Simulation summary

[r²SCAN] Rb2Ag2ZrSe4 (C222), at 1 GPa: mean electron mass = 0.39 electron masses
[r²SCAN] La2Si2O7 (C2/m): mean electron mass = 0.55 electron masses
[PBEsol] SrLuF5 (Immm, No. 71): mean electron mass = 0.60 electron masses
[r²SCAN] In3AuO6 (P-1, No. 2), pressure: 2 GPa: mean electron mass = 0.24 electron masses
[mBJ] orthorhombic zinc germanium dinitride, uniaxially strained by +2.25% along [100]: mean electron mass = 0.24 electron masses
[r²SCAN] Ag3AsSe3 (R3c, No. 161): mean electron mass = 0.38 electron masses
[PBEsol] Ba5Bi2OS (P4/mmm, No. 123): mean electron mass = 0.17 electron masses
[r²SCAN] BeZnHgSe3 (Cm, No. 8): mean electron mass = 0.13 electron masses
[HSE06] In3PAs2 (I-4m2, No. 119): mean electron mass = 0.04 electron masses
[rMS-RPBEl] BaInAlF6 (P312, No. 149) (remark: doubtful: it relaxed to a cell whose proportions differ from the given one's by over 8%): mean electron mass = 1.09 electron masses
[HSE06+D3(BJ)] C16F8I2 (P21/c, No. 14), pressure: 4 GPa: mean electron mass = 1.98 electron masses
[r²SCAN+D3(BJ)] C6H12N2O8 (P-1, No. 2) (remark: doubtful): mean electron mass = 5.78 electron masses